With RPBE, we obtain for Si diffusion along the Σ11 symmetric tilt grain boundary of fcc Cu with boundary plane (113) and tilt axis [1-10] (remark: the same calculation in r2SCAN missed its lab check) an energy difference between substitutional Si and the most stable state of Si there of 0.00 eV, an energy of the Si_Cu–v_Cu pair above the most favourable Si configuration there of 0.76 eV and a relative energy of the Si interstitial or interstitialcy, referenced to the most stable Si state there of 1.12 eV.
Calculations on Si diffusion along the Σ19 (116)[1-10] symmetric tilt grain boundary in bcc Mo with RPBE (remark: the same calculation in r2SCAN missed its lab check) yield an energy difference between substitutional Si and the most stable state of Si there of 0.00 eV, an energy of the Si_Mo–v_Mo pair above the most favourable Si configuration there of 0.73 eV and a relative energy of the Si interstitial or interstitialcy, referenced to the most stable Si state there of 0.32 eV.
Calculations on diffusion of silicon along the Σ3 (112)[1-10] symmetrical tilt grain boundary in face-centered cubic aluminum with DFT-r2SCAN (remark: this method missed its lab check) yield an energy difference between substitutional Si and the most stable state of Si there of 0.00 eV, an energy of the Si_Al–v_Al pair above the most favourable Si configuration there of 0.47 eV and a relative energy of the Si interstitial or interstitialcy, referenced to the most stable Si state there of 0.38 eV.
Calculations on silicon diffusion along the coincidence-site-lattice interface between rhodium (111) and titanium-terminated TiN(111) (16:13 coincidence cell, rotation angle 13.9°, TiN strained by -0.4% and -0.4%) with DFT-PBEsol (remark: the same calculation in r2SCAN missed its lab check; an idealized interface) yield an energy difference between substitutional Si and the most stable state of Si there of 0.00 eV and an energy of the Si_Rh–v_Rh pair above the most favourable Si configuration there of 1.35 eV.
With RPBE, we obtain for Si solute diffusion along the fcc-Ir Σ7 (321)/[-111] symmetric tilt GB (remark: the same calculation in r2SCAN missed its lab check) an energy difference between substitutional Si and the most stable state of Si there of 0.00 eV, an energy of the Si_Ir–v_Ir pair above the most favourable Si configuration there of 1.01 eV and a relative energy of the Si interstitial or interstitialcy, referenced to the most stable Si state there of 0.21 eV.